DFT results

Compound, Space group, Method, Remark, Result
AuIr on amorphous ZrO2, -, r²SCAN, a learned potential made the glass; this method failed a lab check: effective work function on HfO₂, effective work function of the metal on the dielectric 4.73 eV
HfZrO4 (001) [P-1] [baddeleyite (001)] covered by TaN (10-11) [P-62m], -, r2SCAN+rVV10 with HSE06 band edges, this method failed a lab check: a barrier's change between two metals on one substrate, n-SBH 1.03 eV; p-SBH 4.33 eV
Sb2Te3 (0001) [R-3m] on top of Sr4As2O (101) [I4/mmm], -, r2SCAN+rVV10 with HSE06 band edges, -, valence band offset ΔE_v (positive if lower in Sr4As2O) 0.00923 eV; conduction band offset ΔE_c (positive if lower in Sr4As2O) -1.53 eV
PbTi on top of ZrO2, -, r2SCAN with HSE06 band edges, a learned potential made the glass; doubtful, p-SBH 4.02 eV
Pm-3m K3OI(100) on Fm-3m CaO(100), -, r2SCAN+rVV10 with HSE06 band edges, -, valence band offset ΔE_v (positive if lower in CaO) 1.38 eV; conduction band offset ΔE_c (positive if lower in CaO) -1.58 eV
"ZrSiSe (001) [P4/nmm] on MoO2 (100) [P42/mnm], coincidence cell 2", -, r2SCAN+rVV10, -, interfacial work of separation 0.281 J m-2; d_min (film–substrate) 2.90 Å; ΔΦ (ZrSiSe relative to MoO2) -1.37 eV
Cu3SnTe4, I-42m, r2SCAN+rVV10, -, bulk modulus 58 GPa
NbGa3 (001) [I4/mmm] on TaN (100) [Fm-3m], -, r2SCAN+rVV10, -, interfacial work of separation 2.55 J m-2; d_min (film–substrate) 2.23 Å; ΔΦ (NbGa3 relative to TaN) 1.29 eV